First-principles data

hexagonal C2N2NbZr3 (space group P-6m2, No. 187) by PET-OMAD-S (machine-learned potential) → elastic constant C44 132.1 GPa, Poisson's ratio (Hill average) 0.240, longitudinal speed of sound in a polycrystal 7.660 km/s, transverse speed of sound in a polycrystal 4.478 km/s, elastic Debye temperature 650.3 K
rhombohedral Al2CaO6Ti (space group R-3, No. 148) by rigid-ion Morse (force field) → elastic constant C44 46.03 GPa, Poisson's ratio (Hill average) 0.292, longitudinal speed of sound in a polycrystal 7.873 km/s, transverse speed of sound in a polycrystal 4.264 km/s, elastic Debye temperature 626.5 K
trigonal S3Se3Sn2Zr (space group P3m1, No. 156) by PET-OMat-S+D3(BJ) (machine-learned potential) → elastic constant C44 8.57 GPa, Poisson's ratio (Hill average) 0.253
cubic CoNbSi (space group F-43m, No. 216) by HSE → elastic constant C44 122.1 GPa, Poisson's ratio (Hill average) 0.261, longitudinal speed of sound in a polycrystal 7.426 km/s, transverse speed of sound in a polycrystal 4.226 km/s, elastic Debye temperature 575.1 K
Ba2MgF6 (space group P-3m1) by SevenNet-0+D3(BJ) (machine-learned potential) → elastic constant C44 34.91 GPa, Poisson's ratio (Hill average) 0.302, longitudinal speed of sound in a polycrystal 4.686 km/s, transverse speed of sound in a polycrystal 2.497 km/s, elastic Debye temperature 339.3 K
cubic Cu2LiSi (space group Fm-3m, No. 225) by GGA-PBEsol → elastic constant C44 106.2 GPa, Poisson's ratio (Hill average) 0.277, longitudinal speed of sound in a polycrystal 5.853 km/s, transverse speed of sound in a polycrystal 3.251 km/s, elastic Debye temperature 477.6 K
tetragonal Mo2NiRu (space group I4/mmm, No. 139) by PET-OMat-S (machine-learned potential) → elastic constant C44 155.6 GPa, Poisson's ratio (Hill average) 0.305, longitudinal speed of sound in a polycrystal 6.232 km/s, transverse speed of sound in a polycrystal 3.300 km/s, elastic Debye temperature 456.1 K
rhombohedral Hf2V2W3 (space group R-3m, No. 166) by SevenNet-0 (machine-learned potential) → elastic constant C44 14.30 GPa, Poisson's ratio (Hill average) 0.467, longitudinal speed of sound in a polycrystal 3.917 km/s, transverse speed of sound in a polycrystal 0.974 km/s, elastic Debye temperature 129.5 K
tetragonal CdHf5 (space group P4/mmm, No. 123) by SevenNet-l3i5 (machine-learned potential) → elastic constant C44 36.41 GPa, Poisson's ratio (Hill average) 0.368, longitudinal speed of sound in a polycrystal 3.218 km/s, transverse speed of sound in a polycrystal 1.470 km/s, elastic Debye temperature 175.2 K
tetragonal As4CdGa2Ge (space group I-42m, No. 121) by DFT-LDA → elastic constant C44 49.31 GPa, Poisson's ratio (Hill average) 0.265, longitudinal speed of sound in a polycrystal 4.617 km/s, transverse speed of sound in a polycrystal 2.610 km/s, elastic Debye temperature 302.8 K
tetragonal CoNNi2Ti (space group P4/mmm, No. 123) by MACE-MPA-0 (machine-learned potential) → elastic constant C44 63.10 GPa, highest zone-centre vibration of the computed cell 491.9 cm⁻¹, Poisson's ratio (Hill average) 0.334, longitudinal speed of sound in a polycrystal 6.040 km/s, transverse speed of sound in a polycrystal 3.014 km/s, elastic Debye temperature 454.1 K
W4PdSi5 (space group P4/mmm) by PET-MAD-S 1.6 (machine-learned potential) → elastic constant C44 92.01 GPa, Poisson's ratio (Hill average) 0.363, longitudinal speed of sound in a polycrystal 5.107 km/s, transverse speed of sound in a polycrystal 2.370 km/s, elastic Debye temperature 330.0 K
cubic O6Ra2WZn (space group Fm-3m, No. 225) by GGA-PBEsol → elastic constant C44 84.91 GPa, Poisson's ratio (Hill average) 0.332, longitudinal speed of sound in a polycrystal 4.608 km/s, transverse speed of sound in a polycrystal 2.309 km/s, elastic Debye temperature 321.4 K
SiTe2 (space group I-42d) by GGA-PBEsol → elastic constant C44 20.02 GPa, highest zone-centre vibration of the computed cell 374.4 cm⁻¹, Poisson's ratio (Hill average) 0.259, longitudinal speed of sound in a polycrystal 2.496 km/s, transverse speed of sound in a polycrystal 1.423 km/s, elastic Debye temperature 147.8 K
trigonal AsCuS (space group P-3m1, No. 164) by PET-OMat-S (machine-learned potential) → elastic constant C44 21.93 GPa, Poisson's ratio (Hill average) 0.343, longitudinal speed of sound in a polycrystal 4.585 km/s, transverse speed of sound in a polycrystal 2.243 km/s, elastic Debye temperature 277.9 K
tetragonal AgNb5 (space group P4/mmm, No. 123) by PET-OMat-S (machine-learned potential) → elastic constant C44 21.75 GPa, Poisson's ratio (Hill average) 0.412, longitudinal speed of sound in a polycrystal 4.677 km/s, transverse speed of sound in a polycrystal 1.811 km/s, elastic Debye temperature 231.8 K
tetragonal InSb3Ti2 (space group P-4m2, No. 115) by PET-OMAD-S (machine-learned potential) → elastic constant C44 49.84 GPa, Poisson's ratio (Hill average) 0.253, longitudinal speed of sound in a polycrystal 4.717 km/s, transverse speed of sound in a polycrystal 2.713 km/s, elastic Debye temperature 323.8 K
HfMnPt2 (space group I4/mmm) by SevenNet-l3i5 (machine-learned potential) → elastic constant C44 63.39 GPa, Poisson's ratio (Hill average) 0.405, longitudinal speed of sound in a polycrystal 3.408 km/s, transverse speed of sound in a polycrystal 1.359 km/s, elastic Debye temperature 180.5 K
rhombohedral BiCa2LaO6 (space group R-3, No. 148) by SevenNet-l3i5 (machine-learned potential) → elastic constant C44 50.91 GPa, Poisson's ratio (Hill average) 0.277, longitudinal speed of sound in a polycrystal 5.540 km/s, transverse speed of sound in a polycrystal 3.076 km/s, elastic Debye temperature 406.2 K
trigonal CaGa2Li2Sc (space group P-3m1, No. 164) by MACE-MPA-0 (machine-learned potential) → elastic constant C44 18.49 GPa, Poisson's ratio (Hill average) 0.251, longitudinal speed of sound in a polycrystal 4.522 km/s, transverse speed of sound in a polycrystal 2.607 km/s, elastic Debye temperature 312.2 K
tetragonal Co5Li (space group P4/mmm, No. 123) by PET-OMat-S (machine-learned potential) → elastic constant C44 80.20 GPa, Poisson's ratio (Hill average) 0.265, longitudinal speed of sound in a polycrystal 5.005 km/s, transverse speed of sound in a polycrystal 2.829 km/s, elastic Debye temperature 417.5 K
tetragonal CdO2Rb2 (space group I4/mmm, No. 139) by MACE-MPA-0 (machine-learned potential) → elastic constant C44 7.04 GPa, Poisson's ratio (Hill average) 0.291, longitudinal speed of sound in a polycrystal 2.853 km/s, transverse speed of sound in a polycrystal 1.549 km/s, elastic Debye temperature 173.1 K
PtAu3 (space group P4/mmm) by PET-OMAD-S (machine-learned potential) → elastic constant C44 34.55 GPa, Poisson's ratio (Hill average) 0.432, longitudinal speed of sound in a polycrystal 3.331 km/s, transverse speed of sound in a polycrystal 1.155 km/s, elastic Debye temperature 154.0 K
rhombohedral LuO2Sc (space group R-3m, No. 166) by r²SCAN → elastic constant C44 57.06 GPa, Poisson's ratio (Hill average) 0.297, longitudinal speed of sound in a polycrystal 5.678 km/s, transverse speed of sound in a polycrystal 3.049 km/s, elastic Debye temperature 403.4 K
tetragonal SbTaTi2 (space group P4/mmm, No. 123) by PET-OMAD-S (machine-learned potential) → elastic constant C44 58.93 GPa, Poisson's ratio (Hill average) 0.326, longitudinal speed of sound in a polycrystal 4.583 km/s, transverse speed of sound in a polycrystal 2.328 km/s, elastic Debye temperature 298.4 K
hexagonal Al2Cu3La (space group P6/mmm, No. 191) by GGA-PBEsol → elastic constant C44 58.99 GPa, Drude plasma energy (mean over directions) 4.611 eV, Drude plasma energy (in the basal plane) 4.115 eV, Drude plasma energy (along c) 5.470 eV, resistivity times mean free path, ρλ (mean over directions) 13.21 10⁻¹⁶ Ω m², resistivity times mean free path, ρλ (in the basal plane) 16.20 10⁻¹⁶ Ω m²
Mo2IrNi (space group P4/mmm) by PET-OMat-S (machine-learned potential) → elastic constant C44 171.3 GPa, Poisson's ratio (Hill average) 0.305, longitudinal speed of sound in a polycrystal 5.712 km/s, transverse speed of sound in a polycrystal 3.026 km/s, elastic Debye temperature 417.2 K
half-Heusler RhSbTi by GGA-PBEsol → elastic constant C44 65.31 GPa, Poisson's ratio (Hill average) 0.329, longitudinal speed of sound in a polycrystal 5.425 km/s, transverse speed of sound in a polycrystal 2.737 km/s, elastic Debye temperature 344.8 K
trigonal C4HfSiTi2 (space group P3m1, No. 156) by SevenNet-0 (machine-learned potential) (remark: doubtful: it relaxed to a cell whose proportions differ from the given one's by over 8%) → elastic constant C44 67.53 GPa, Poisson's ratio (Hill average) 0.387, longitudinal speed of sound in a polycrystal 6.314 km/s, transverse speed of sound in a polycrystal 2.709 km/s, elastic Debye temperature 389.8 K
tetragonal CoCu10Ni (space group I4/mmm, No. 139) by PET-OMat-S (machine-learned potential) → elastic constant C44 83.94 GPa, Poisson's ratio (Hill average) 0.341, longitudinal speed of sound in a polycrystal 4.980 km/s, transverse speed of sound in a polycrystal 2.446 km/s, elastic Debye temperature 360.9 K
tetragonal KMgSb (space group P4/nmm, No. 129) by PET-OMAD-S (machine-learned potential) → elastic constant C44 11.44 GPa, Poisson's ratio (Hill average) 0.240, longitudinal speed of sound in a polycrystal 3.583 km/s, transverse speed of sound in a polycrystal 2.097 km/s, elastic Debye temperature 220.2 K
RuPtCoNi5 (space group P4/mmm) by SevenNet-0 (machine-learned potential) → elastic constant C44 98.98 GPa, Poisson's ratio (Hill average) 0.368, longitudinal speed of sound in a polycrystal 5.231 km/s, transverse speed of sound in a polycrystal 2.388 km/s, elastic Debye temperature 350.8 K